Computed values

Calculations on a neutral missing nitrogen atom in β-NaFeO2-type MgSiN2 (N-rich limit) with DFT (r2SCAN) yield a formation energy of 5.76 eV.
Calculations on a neutral Zn vacancy in Mg6Zn11As2Te14 (Fmm2) (Zn-rich) with DFT (r2SCAN) yield a formation energy of 0.95 eV.
With DFT (r2SCAN), we obtain for a neutral missing tin atom in GaSn2Br5 (Cmcm, orthorhombic) (Sn-rich limit) a formation energy of 1.88 eV.
Calculations on a neutral missing oxygen atom in Ba8Co5Ge7O28 (P1, triclinic) (O-rich limit) with r2SCAN+U yield a formation energy of 2.41 eV.
With r2SCANh, we obtain for a neutral missing selenium atom in YCd2AsSe2 (P-3m1, trigonal) (Se-rich limit) a formation energy of 3.88 eV.
With hybrid DFT (HSE06), we obtain for a neutral O vacancy in TlTaO4 (P2/c) (O-rich) a formation energy of 2.57 eV.
With r2SCAN+rVV10, we obtain for a neutral missing sulfur atom in K3Sr16Sm5As2S22 (C2/m, monoclinic) (S-rich limit) a formation energy of 5.09 eV.
With r2SCAN+rVV10, we obtain for a neutral missing aluminum atom in ordered Ga0.5Al0.5Te (Cm, monoclinic) (Al-rich limit) a formation energy of 2.00 eV.
Calculations on a neutral missing lanthanum atom in NaCaLa3Pt5As5 (Cc, monoclinic) (La-rich limit) with DFT (r2SCAN) yield a formation energy of 5.48 eV.
Calculations on a neutral missing magnesium atom in MgNiIr (Imma, orthorhombic) (Mg-rich limit) with DFT (PBEsol) yield a formation energy of 2.78 eV.
Calculations on a neutral missing calcium atom in CaIr2B2 (Fddd, orthorhombic) (Ca-rich limit) with r2SCAN+rVV10 yield a formation energy of 3.78 eV.
Calculations on a neutral missing oxygen atom in Pb2Ir2O7 (Fd-3m, cubic) (O-rich limit) with DFT (r2SCAN) yield a formation energy of 0.25 eV.
Calculations on a neutral missing antimony atom in SbSiTe3 (R-3, rhombohedral) (Sb-rich limit) with r2SCAN+rVV10 yield a formation energy of 0.94 eV.
With DFT (r2SCAN), we obtain for a neutral missing scandium atom in La8LuSc7SbAsSe12S8Br2 (P1, triclinic) (Sc-rich limit) a formation energy of 3.99 eV.
Calculations on a neutral Cu vacancy in Ni4Cu4GaAl7 (P4mm) (Cu-rich) with DFT (r2SCAN) yield a formation energy of 0.38 eV.
With DFT (PBEsol), we obtain for a neutral missing oxygen atom in Pr2PdTiO7 (Imma, orthorhombic) (O-rich limit) a formation energy of 2.28 eV.